tetragonal CuAs$_{2}$O$_{4}$ (P4$_{2}$/mbc) was studied in DFT (r2SCAN), where its rms thermal displacement of Cu atoms parallel to c at 298 K equals 0.075 Å, its root-mean-square displacement of copper perpendicular to the c axis at 298 K equals 0.132 Å, its rms thermal displacement of As atoms parallel to c at 298 K equals 0.104 Å, its root-mean-square displacement of arsenic perpendicular to the c axis at 298 K equals 0.128 Å, its rms thermal displacement of O atoms parallel to c at 298 K equals 0.089 Å and its root-mean-square displacement of oxygen perpendicular to the c axis at 298 K equals 0.157 Å.